First-principles data

a-SiMgBOx (Si:Mg:B = 63:28:9) / r²SCAN+rVV10 (remark: a learned potential made the glass) / mean bond distance 1.741 Å / formation energy -2.929 eV/atom
a-Si-Ca-B-O-N (cation ratio Si:Ca:B = 71:19:10, N/(N+O) = 0.71) / r²SCAN+rVV10 (remark: a learned potential made the glass) / mean bond distance 1.901 Å / formation energy -1.650 eV/atom